Computed values

## HgScAlSe2Te2 (space group C2)
HSE06 results
mean Sc-site bond distance (CN = 4): 2.691 angstrom